* Bi4Te4SeS in P2/m, #10: DFT-LDA (remark: doubtful: it includes the strain energy of another functional's geometry) mixing energy relative to Bi2Te2Se and Bi2Te2S in the R-3m structure 2.284 meV/atom